Computed values

Q: What does rSCAN give for cubic diiridium phosphide (Ir₂P) [Fm-3m, No. 225]?
A: The D(E) averaged from about 0.4 eV below to about 0.4 eV above EF is 0.303 states/eV per atom.

Q: What does PBE+D3(BJ) give for an ultrathin sheet of trigonal SnSSe [P3m1, No. 156] (2 monolayers)?
A: The cleavage energy Ecl is 0.37 J/m^2.

Q: What does DFT (PBEsol) give for a rhombohedral SnSrSe₂(11-20) slab [R-3m, No. 166] (d_slab = 6.6 Å)?
A: The VBM depth below vacuum is 3.61 eV.

Task: estimate the rev-vdW-DF2 result for an ultrathin sheet of monoclinic Sn₃GeS₈ [P2/m, No. 10] (2 monolayers).
Answer: VBM depth below vacuum 6.76 eV

Q: What does DFT (PBEsol) give for trigonal HgCdSe₂ [P3m1, No. 156]?
A: The cell length a is 4.324 Å, the unit-cell parameter c is 7.055 Å, the density is 6.847 g/cm^3, the mean distance to the closest neighbouring atom is 2.642 Å and the minimum distance between any two atoms is 2.635 Å.

Q: What does optB88-vdW give for an α-zirconium(0001) slab (d_slab = 7.7 Å)?
A: The D(E) averaged from about 0.2 eV below to about 0.2 eV above EF is 1.547 states/eV per atom.

Task: estimate the DFT (PBE) result for a neutral missing In atom in rhombohedral InAlGa₂O₆ [R3, No. 146] (40-atom supercell).
Answer: average outward breathing displacement of the defect's nearest neighbours 0.103 Å and largest atomic shift in the host crystal 0.370 Å

Task: estimate the DFT (LDA) result for an ultrathin sheet of hexagonal niobium(IV) selenide (NbSe₂) [P6₃/mmc, No. 194] (thickness 1 layer) (remark: doubtful: it includes the strain energy of another functional's geometry).
Answer: E_form -0.79 eV/atom

Task: estimate the PBE+D3(BJ) result for a S substitutional on Se in orthorhombic antimony selenide iodide (SbSeI) [Pnma, No. 62] (site fraction 1/8).
Answer: substitution energy E_sub -0.17 eV

Task: estimate the DFT (PBEsol) result for HfZrGe4Si2O16 [C2/m].
Answer: density 6.168 g/cm^3, mean distance to the closest neighbouring atom 1.871 Å, cell length a 8.895 Å, unit cell dimension b 5.850 Å, unit-cell parameter c 10.05 Å and angle β between the conventional lattice vectors a and c 116.0 °

Q: What does DFT (PBEsol) give for rhombohedral In₂AlScO₆ [R3, No. 146]?
A: The density is 5.825 g/cm^3, the mean distance to the closest neighbouring atom is 1.989 Å, the cell length a is 5.295 Å, the unit-cell parameter c is 14.01 Å, the mean separation ⟨d⟩ between scandium and its 6 closest neighbors is 2.133 Å and the mean separation ⟨d⟩ between aluminum and its 6 closest neighbors is 1.950 Å.

Q: What does DFT (PBEsol) give for a rhombohedral Al₂Ru₄TaTi(11-20) slab [R-3m, No. 166] (d_slab = 4.3 Å)?
A: The mean distance to the closest neighbouring atom is 2.489 Å, the slab thickness d between the centres of the outermost atoms is 2.261 Å and the minimum distance between any two atoms is 2.428 Å.

Task: estimate the DFT (PBE) result for an orthorhombic NiPtCo(010) slab [Imm2, No. 44] (d_slab = 7.3 Å).
Answer: mean distance to the closest neighbouring atom 2.506 Å, slab thickness d between the centres of the outermost atoms 5.410 Å and minimum distance between any two atoms 2.488 Å

Task: estimate the SevenNet-0 (machine-learned potential) result for Pt2GeSi [Pmn21].
Answer: mean atomic volume 16.3 Å3/atom

Task: estimate the DFT (r2SCAN) result for a neutral He interstitial in hexagonal Au₂Th [P6/mmm, No. 191] (supercell of 36 atoms, under thorium-rich conditions).
Answer: energy of formation 2.07 eV

Q: What does DFT (PBE) give for a C substitutional on N (site 3 of 4) in trigonal AlGa₃N₄ [P3m1, No. 156] (site fraction 1/16)?
A: The substitution energy E_sub is 4.12 eV.